Computed values

## Pb5GeSe6 (space group C2/m)
PBEsol results
remark: without LO-TO splitting
highest optical phonon frequency at Γ: 149 cm-1